{"compound": "Sc4Co", "space_group": "I4/m", "method": "DFT-PBEsol", "density of states within about 0.2 eV of the Fermi energy [states/eV per atom]": 1.211, "G_H [GPa]": 25.91, "Young's modulus E in the Hill approximation [GPa]": 68.79, "elastic tensor component C11 [GPa]": 86.23, "elastic tensor component C12 [GPa]": 49.98, "elastic tensor component C13 [GPa]": 50.86}
{"compound": "EuPdZnAl2", "space_group": "Fmm2", "method": "DFT-HSE06", "calculated E_gap [eV]": 0.00}